## Ge3Si5C6 (Cm), point defect V_{Si}^× (site 4 of 5), 42-atom simulation cell, with respect to the elemental phases
PET-MAD-S 1.6 (machine-learned potential) results
E_f: 0.64 eV

## (10-10) Sc4PtCu2Ga surface (R-3m), 4.0 Å slab
DFT-PBEsol results
D(E) averaged from about 0.2 eV below to about 0.2 eV above EF: 1.108 states/eV per atom

## MgMn2SnO6 (R3), point defect Cl_{O} (site 1 of 2), 1 out of 24
r2SCAN+rVV10 results
net spin magnetisation per cell: 33 μB
largest local magnetic moment (spin contribution): 4.197 μB

## CdZn5S4Se2 (Pm), point defect P_{Se} (site 1 of 2), 1 out of 4
DFT-r2SCAN results
a: 6.823 Å
b-axis lattice constant: 3.860 Å
lattice parameter c: 9.673 Å
average distance from the impurity site to the 4 nearest atoms: 2.338 Å
relative change in volume per atom: -1.237 %

## TaNb4Si3 (C2/c)
GAM results
D(E) averaged from about 0.4 eV below to about 0.4 eV above EF: 0.573 states/eV per atom

## RhNbO4 (P2/c), (001) surface, 5.1 Å film
r2SCAN+D3(BJ) results
surface energy per unit area: 1.65 J/m2

## (11-20) wurtzite manganese(II) telluride surface, 8.9 Å slab
DFT-HSE06 results
remark: not the ground state
magnetic moment: 2.50 Bohr magnetons per atom

## NbPdSi (P-62m)
r2SCAN+rVV10 results
formation energy: -0.66 eV/atom